DFT results

| crystal | symmetry | theory | result |
|---|---|---|---|
| SnAuMg4 | I422 | LDA (VWN) | density of states N(E) averaged over approximately E_F ± 0.2 eV 0.411 states/eV per atom |
| NiCo3Rh2Ti2 | Fmmm | r2SCAN+rVV10 | density of states N(E) averaged over approximately E_F ± 0.4 eV 0.998 states/eV per atom; excess enthalpy over a mechanical mixture of P4/mmm TiRhCo2 and P4/mmm TiRhNi2 6.92 meV/atom |
| AlGaB2N4 | R3m | PBEsol on HSE06 bands with spin–orbit coupling | direction-averaged μ_e at 300 K 214.0 cm² V⁻¹ s⁻¹; in-plane (basal) electron mobility at 300 K 184.0 cm² V⁻¹ s⁻¹; c-axis electron mobility at 300 K 273.9 cm² V⁻¹ s⁻¹; average in-plane electron mobility at 300 K (strain plane) 184.0 cm² V⁻¹ s⁻¹; 300 K electron mobility, perpendicular to the plane of strain 273.9 cm² V⁻¹ s⁻¹; hole mobility at 300 K averaged over x, y and z 28.78 cm² V⁻¹ s⁻¹ |
| ZrWS2Se2 | P3m1 | DFT (LDA) | density of states N(E) averaged over approximately E_F ± 0.2 eV 0.280 states/eV per atom |